Calculated properties

Formula & Symmetry & Method & Remark & Result \\
\hline
orthorhombic PdMg$_2$Ba & Cmcm & GAM & doubtful: it includes the strain energy of another functional's geometry & energy of formation -0.2 eV per atom \\
trigonal CaGe$_2$S$_3$ & P$\bar{3}$m1 & PBEsol & doubtful & mean electronic relative permittivity 13.39; long-wavelength refractive index (mean over directions) 3.659 \\